Within GGA-PBEsol, a neutral F vacancy in KCuF3 in Pm-3m (40-atom cell, from the pure elements) is found to have a formation energy E_f of 2.97 eV.
Within OFR2, a neutral Y vacancy in YSc4AlN6 in P3m1 (48-atom cell, from the pure elements) (remark: doubtful: it includes the strain energy of another functional's geometry) is found to have a formation energy E_f of 8.11 eV.
Within HSE, a neutral scandium vacancy in ScPd6Sb in P4/mmm (32-atom cell, from the pure elements) (remark: doubtful: it includes the strain energy of another functional's geometry) is found to have a formation energy E_f of 4.65 eV.
A neutral H interstitial in V3P in I-4 (32-atom cell, from the pure elements) was studied in GGA-PBEsol, where its formation energy E_f equals -0.34 eV.
Within r²SCAN, a neutral Ge interstitial in Sn3GeO8 in Cm (36-atom cell, from the pure elements) (remark: doubtful: a label or description may not fit the structure that was computed) is found to have a formation energy E_f of 1.58 eV.
Within GGA-PBEsol, a neutral Al-on-Ga antisite (site 2 of 3) in Ga3Al3PSb5 in Pmm2 (24-atom cell, from the pure elements) is found to have a formation energy E_f of -0.18 eV.
A neutral interstitial hydrogen atom in Ti2V8GeSi5 in P1 (32-atom cell, from the pure elements) was studied in PET-OMat-S (machine-learned potential), where its formation energy E_f equals -0.29 eV.
Within OFR2, a neutral interstitial nitrogen atom in La3PdAl3Si2 in P31m (27-atom cell, from the pure elements) (remark: doubtful: it includes the strain energy of another functional's geometry) is found to have a formation energy E_f of -1.89 eV.